We ran MS2 on fluorite-type SiO2 [Fm-3m] (remark: doubtful: it includes the strain energy of another functional's geometry) and found that its energy per atom referenced to the P1 structure is 1199 meV atom⁻¹.